First-principles data

compound & symmetry & case & method & remark & Marcus capture barrier (electron capture at charge +2) [eV] \\
\hline
diamond cubic Si & Fd-3m & S on Si's site next to S on Si's site, net spin 0 μB at charge +2 and 1 μB at charge +1 & HSE06 & such barriers missed their lab check, and real ones can be far lower & 1.32 \\